Computed values

## rhombohedral Na2SnGeI3Br3 (R3)
r2SCAN, of the electrons alone, at long wavelengths results
linear birefringence: 0.007
refractive index n: 2.138

## triclinic Rb3K3BaHfNb6O21 (P1)
r2SCAN, of the electrons alone, at long wavelengths results
linear birefringence: 0.081
refractive index n: 2.200

## BaRe2O8 (I-4)
r2SCAN, of the electrons alone, at long wavelengths results
linear birefringence: 0.034
refractive index n: 1.659

## orthorhombic Ca2Nb2O7 (Pna21)
r2SCAN, of the electrons alone, at long wavelengths results
linear birefringence: 0.077
refractive index n: 2.163
observed: Ca2Nb2O7 (phase not stated): refractive index 2.17 (single crystal, greatest principal value)

## tetragonal Ba12Hf6Zr5TiO36 (P4/mmm)
r2SCAN, of the electrons alone, at long wavelengths results
linear birefringence: 0.000
refractive index n: 2.124

## rhombohedral K7BaHfNb7O24 (R3m)
r2SCAN, of the electrons alone, at long wavelengths results
linear birefringence: 0.061
refractive index n: 2.185

## β-As2Te3 (R-3m)
HSE06+D3, of the electrons alone, at long wavelengths results
linear birefringence: 2.967
refractive index n: 5.872
observed: As2Te3 (phase not stated): refractive index 3.8 (film, wavelength 1-8 um)

## tetragonal BeS2 (P-421m)
HSE06, of the electrons alone, at long wavelengths results
linear birefringence: 0.353
refractive index n: 1.947

## monoclinic SrSc4Si5O17 (P21/m)
r2SCAN0, of the electrons alone, at long wavelengths results
linear birefringence: 0.026
refractive index n: 1.724

## orthorhombic AgAuI2 (Ibam)
HSEsol, of the electrons alone, at long wavelengths results
linear birefringence: 0.307
refractive index n: 2.105

## monoclinic AlNbO4
r2SCAN, of the electrons alone, at long wavelengths results
linear birefringence: 0.120
refractive index n: 1.974

## CaCu2SnGeTe4 (R3m)
r2SCAN, of the electrons alone, at long wavelengths results
linear birefringence: 0.867
refractive index n: 4.529

## monoclinic Li2C6H2O4·2H2O (C2/m)
r2SCAN, of the electrons alone, at long wavelengths results
linear birefringence: 0.097
refractive index n: 1.754

## orthorhombic RbLuZnF6 (Imma)
PBE0, of the electrons alone, at long wavelengths results
linear birefringence: 0.019
refractive index n: 1.388

## hexagonal MoO3 (P63/mcm)
r2SCAN+U, of the electrons alone, at long wavelengths results
linear birefringence: 0.444
refractive index n: 2.264
observed: MoO3 (Pnma): refractive index 2.3

## monoclinic InGa2N3 (Cc)
r2SCANh, of the electrons alone, at long wavelengths results
linear birefringence: 0.015
refractive index n: 2.427

## monoclinic AgBi2InS5 (C2/m)
r2SCAN, of the electrons alone, at long wavelengths results
linear birefringence: 0.337
refractive index n: 3.279

## rhombohedral ordered WSe1.25S0.75 (R3m)
r2SCAN, of the electrons alone, at long wavelengths results
linear birefringence: 1.296
refractive index n: 3.374

## K2CdGeSe4 (I-42m)
r2SCANh, of the electrons alone, at long wavelengths results
linear birefringence: 0.306
refractive index n: 2.206

## rhombohedral CaHf(BO3)2 (R-3)
r2SCAN, of the electrons alone, at long wavelengths results
linear birefringence: 0.124
refractive index n: 1.790

## tetragonal V5SbO15 (P4/n)
r2SCAN, of the electrons alone, at long wavelengths results
linear birefringence: 0.403
refractive index n: 2.446

## tetragonal Ba3SrSc2Ta2O12 (P42/mcm)
r2SCAN, of the electrons alone, at long wavelengths results
linear birefringence: 0.000
refractive index n: 2.118

## hexagonal perovskite Ba5Ta4O15
r2SCANh, of the electrons alone, at long wavelengths results
linear birefringence: 0.105
refractive index n: 2.052

## TeO2 (P3121)
HSE06, of the electrons alone, at long wavelengths results
linear birefringence: 0.267
refractive index n: 2.049
observed: TeO2 (phase not stated): refractive index 2.26 (at 633 nm, circularly polarised light); TeO2 (tellurite, Pbca): size of the birefringence 0.35 (single crystal, at 671 nm)